When Rh on Zr's site in monoclinic ZrO2 (space group P21/c) (charge +1, spin 1, about C1 symmetry, nucleus: Zr with 7 O at 2.03 to 2.32 Å, 3.45 Å from the atom with the most spin) is calculated with DD-PBE0 on HSE06 geometries (remark: hardly checked against measurements for such a metal; the isotropic part is numerically unsure by about 3 MHz; the isotropic part lacks core polarization), the a_iso(⁹¹Zr) is -3.97 MHz.